DFT results

Formula  Method  Nearest C neighbor distance in the transition-state geometry of the most favorable hop [Å]  Perpendicular height at the transition state for the most favourable hop, referenced to the clean surface's highest atom [Å]  q_Bader at the saddle point of the easiest hop [e]  Size of the adatom's Hirshfeld spin moment at the activated state of the easiest hop [μB]
single Pd atom adsorbed on graphene  r2SCAN+rVV10  2.07  2.17  0.19  0.00